First-principles data

| compound | case | functional | remark | result |
|---|---|---|---|---|
| a-Ta2O5 slab with 4.7 surface OH per nm² | reaction O-H* + HfCp(OMe)3 → O-Hf(C5H5)(OMe)2* + MeOH (HfCp(OMe)3 = (cyclopentadienyl)trimethoxohafnium), cell footprint 1.27 nm², gas pressure set to 10 Pa | transition-state theory on r²SCAN+rVV10 | this method missed its lab check on sticking probabilities; includes a rearrangement of the surface; one patch of a glass that a learned potential made; the slab has a lower form; with estimated vibrations | common logarithm of the net per-site reaction rate in s⁻¹ at 150 °C, competition from other reactions ignored 4.1; common logarithm of the net per-site reaction rate in s⁻¹ at 250 °C, competition from other reactions ignored 4.1; common logarithm of the net per-site reaction rate in s⁻¹ at 350 °C, competition from other reactions ignored 4.1; common logarithm of the net per-site reaction rate in s⁻¹ at 450 °C, competition from other reactions ignored 4.0 |
| clean, unfunctionalized surface of amorphous Al2O3 | reaction O-[C4H12NSi]* + HfCl4 → O-HfCl3* + [C4H12NSi]Cl* at a full inhibitor layer of (dimethylamino)trimethylsilane (bound by SiMe3(NMe2) → SiC4H12N* + CH3*; 0.9 per nm²), cell footprint 1.11 nm², gas pressure set to 10 Pa | transition-state theory on HSE06-D3(BJ)//r²SCAN+rVV10 | not checked against measurements; from a constrained structure, not a true saddle; one patch of a glass that a learned potential made; the product can fall back, so it assumes a further step that takes 1 s; with estimated vibrations | common logarithm of the net per-site reaction rate in s⁻¹ at 150 °C, competition from other reactions ignored -17.4; common logarithm of the net per-site reaction rate in s⁻¹ at 250 °C, competition from other reactions ignored -11.8; common logarithm of the net per-site reaction rate in s⁻¹ at 350 °C, competition from other reactions ignored -9.5 |